clean Cu(111), reaction RuCp2 → C10H9Ru* + H* (by C-H scission; RuCp2 = bis(cyclopentadienyl)ruthenium), 0.88 nm² cell, gas at 10 Pa by transition-state theory on r²SCAN+rVV10 (remark: this method missed its lab check on sticking probabilities; assumes that the H is carried off) -> log10 of net reaction events per site per second at 150 °C, disregarding competing reactions -1.4, log10 of net reaction events per site per second at 250 °C, disregarding competing reactions -1.1, log10 of net reaction events per site per second at 350 °C, disregarding competing reactions -0.9, log10 of net reaction events per site per second at 450 °C, disregarding competing reactions -0.6
F-adsorbed Ge(100) (θ = 6.3 F/nm², clean starting surface: p(2×2), buckled dimers), removal of one surface atom as GeF(g), 1.28 nm² cell by RPBE//r²SCAN+rVV10 (remark: not checked against measurements; an upper bound) -> lowest removal energy found among the sites, with any ligands supplied by the surface 3.06 eV
the reaction N2H4* + Cl* → NH2NH* + HCl* on Mo(110) precovered with 5.3 Cl per nm², 1.12 nm² cell by harmonic transition-state theory on r²SCAN+rVV10//rev-vdW-DF2 (remark: the same calculation in rev-vdW-DF2 missed its lab check on clean surfaces' barriers; an adsorbed state may be short-lived; the layer rearranges into a higher form than its reference, and a lower one may exist) -> log10(k<sub>rev</sub>/s⁻¹) at 300 °C, per site at unit coverages 9.8
isolated neutral Br–Cs diatomic system, lowest electronic state found, head-on collision, by centre-of-mass energy by scalar-relativistic Hartree-Fock (remark: not checked against measurements) -> distance of closest approach at 1000 eV 0.693 angstrom, distance of closest approach at 3000 eV 0.4849 angstrom
SrOs<sub>2</sub>P<sub>2</sub> in #139, r2SCAN structure by HSE06 + Boltzmann transport with a constant mean free path (remark: the same calculation in r2SCAN missed its lab check) -> ordinary R<sub>H</sub> (B ∥ a, B → 0, 295 K) 4.95 ×10⁻¹⁰ m³/C, normal Hall coefficient at 295 K in a weak magnetic field parallel to c (negative for n-type conduction) -5.70 ×10⁻¹⁰ m³/C, ordinary R<sub>H</sub> at 295 K (low-field limit, directional average, negative if electron-like) 1.40 ×10⁻¹⁰ m³/C
wurtzite-structure AlN containing 8.33 at.% calcium and 8.33 at.% zirconium relative to total cations, (0001) film at 0% biaxial strain, one quasi-random Al40Ca4Zr4N48 cell by r²SCAN+rVV10 -> effective coordination of Al atoms 3.9, mean bond length around Al 1.901 angstrom, effective coordination of Ca atoms 4.0, mean bond length around Ca 2.251 angstrom, effective coordination of Zr atoms 4.1, mean bond length around Zr 2.069 angstrom
surface-hydroxylated α-Al<sub>2</sub>O<sub>3</sub>(0001) with bridge-bonded OH at an areal density of 15.3 nm⁻², band of the C-C stretch of CH3 bonded to C (one mode per cell) at the reacting site after the step O-H* + Hf(MeCp)2Me(OMe) → O-Hf(MeCp)2(OMe)* + CH4, 1.4 nm² cell by PBEsol (remark: the product may have lower forms) -> mean bond length ⟨r⟩ of the stretching bonds 1.495 angstrom
amorphous In-Ga-Zn-O (In:Ga:Zn = 1:1:2), Zn atom (bonded to 4 O; 3.00 Å from the defect) at an O vacancy holding two H (charge 0; as two H on metals; the missing O was bonded to 1 In and 3 Zn; nearest metals Zn at 1.8 Å, In at 2.1 Å, Zn at 2.1 Å, Zn at 2.6 Å and Zn at 3.5 Å) by r2SCAN (remark: not checked against measurements; a learned potential made the glass; with the core hole its sign may differ) -> Zn 1s binding energy shift without final-state effects, relative to the Zn average in the defect-free film -0.02 eV, defect-induced initial-state shift in the Zn 1s binding energy of the same atom 0.04 eV
polar orthorhombic (Pca21) HfO2 with Gd on 6.25% of the cation sites and compensating vacancies on 1.56% of the O sites, (001) film at +2% biaxial strain, one quasi-random Hf30Gd2O63 cell by r2SCAN (remark: not checked against measurements) -> lattice constant a 5.372 angstrom, b 5.150 angstrom, cell parameter c 5.038 angstrom
4H-silicon carbide, F in an interstitial position, 4H polytype, charge -1 by HSE06 (remark: from a small supercell, whose images affect the defect strongly) -> interatomic separation r(F-Si) for the 3 Si atoms closest to F 1.86 angstrom, spring constant along the F–Si axis for each of the 3 nearest Si atoms 1.5 eV/Å², interatomic separation r(F-C) for the 3 C atoms closest to F 2.25 angstrom, spring constant along the F–C axis for each of the 3 nearest C atoms 7.3 eV/Å², interatomic distance r between F and its 4th–6th closest C atoms 2.28 angstrom, k<sub>stretch</sub>(F–C) for the 4th–6th nearest C 7.9 eV/Å²
silanol-terminated SiO<sub>2</sub> (α-cristobalite, (101) face) with 4.9 single ≡Si–OH sites per nm², adsorbed product of the step O-AlMe2* + H → O-AlMe(CH2)* + H2 (earlier: AlMe3 monomer binds at O-H and loses Me as CH4), coverage 0.61 per nm² by r²SCAN on r²SCAN+rVV10 geometries (remark: the product may have lower forms) -> adsorbate-induced VL shift vs. the surface before adsorption -0.02 eV
a shorted capacitor of tetragonal (P4mm) BaTiO3 (001) between Pt(001) electrodes, 21 cation planes thick, ending in BaO, fcc Pt strained to fit the film, abrupt single-domain model by LDA on r²SCAN+rVV10 geometries (remark: the same calculation in r2SCAN+rVV10 missed its lab check; includes any change in the interface's bonding) -> change in electron Schottky barrier height on polarization reversal (P away from minus toward the electrode) -0.36 eV